DFT results

RPBE run on diffusion of the interstitial N along the Σ3 (112)[1-10] symmetric tilt grain boundary in L12 Al3Sc (remark: not checked against measurements) finished: energy change on moving the defect from bulk Al3Sc to the boundary (negative if energetically favourable) = -0.84 eV